YMnAsO (I4mm) was studied in r2SCAN+rVV10, where its misfit strain for the best simple symmetry-preserving match to Fe(001) equals 1.3 %.